Computed values

| Formula | Symmetry | Theory | Mean phonon Γ/ω (r2SCAN, 300 K) [%] |
|---|---|---|---|
| LuCd4O(BO3)3 | Cm, #8 | Boltzmann equation in r2SCAN | 11.5 |